Simulation summary

We ran HSE06 hybrid DFT on a Na-for-Hf substitution (Na$_{\mathrm{Hf}}$) in hafnon (HfSiO$_{4}$) (doped with 25% sodium) and found that its calculated widest gap near the Fermi level is 4.358 eV, its calculated gap between filled and empty levels is 0.646 eV, its net spin moment of the cell is 3 μB and its largest spin moment on one atom is 0.438 μB. Experimentally, undoped HfSiO4 (amorphous) has a band gap of 6.0 eV.

When Ga$_{7}$Te$_{10}$ (space group #155) is calculated with rev-vdW-DF2, the calculated widest gap near the Fermi level is 0.819 eV and the calculated gap between filled and empty levels is 0.819 eV.

We ran HSE06 hybrid DFT on the neutral O interstitial (O$_{\mathrm{i}}$) in K$_{2}$NaTlI$_{4}$ (space group #10) (supercell size: 32 atoms) and found that its calculated widest gap near the Fermi level is 3.333 eV and its calculated gap between filled and empty levels is 3.333 eV.

We ran r2SCAN+rVV10 on a neutral Te-on-Se antisite (site 6 of 6) in WMo3Se6Te2 (space group Cm) (24-atom cell) and found that its calculated widest gap near the Fermi level is 0.881 eV and its calculated gap between filled and empty levels is 0.881 eV.

We ran r2SCAN+D4 on a neutral Cd-on-Zn antisite (next to 4 S) in Cd2Zn2S3Se (space group P3m1) (32-atom cell) and found that its calculated widest gap near the Fermi level is 1.701 eV and its calculated gap between filled and empty levels is 1.701 eV.

We ran DFT (PBEsol) on a neutral N vacancy (V$_{\mathrm{N}}$) in Sc$_{3}$Al$_{3}$N$_{2}$O$_{6}$ (space group #12) (supercell size: 28 atoms) (remark: doubtful: the moment doesn't fit the electron count, so bands are partly filled on this k-mesh) and found that its calculated widest gap near the Fermi level is 0.783 eV and its calculated gap between filled and empty levels is 0.000 eV.

When an In-for-Ga substitution (In$_{\mathrm{Ga}}$) (site 1 of 4) in Ga$_{6}$PAs$_{5}$ (space group #25) (site fraction 1/24) is calculated with r2SCAN0, the calculated widest gap near the Fermi level is 2.267 eV and the calculated gap between filled and empty levels is 2.267 eV.

When a neutral Sn vacancy (V$_{\mathrm{Sn}}$) (next to 6 S) in a sheet of Sn$_{2}$PtS$_{5}$Se (supercell size: 27 atoms) is calculated with HSE06 hybrid DFT, the calculated widest gap near the Fermi level is 1.720 eV and the calculated gap between filled and empty levels is 1.720 eV.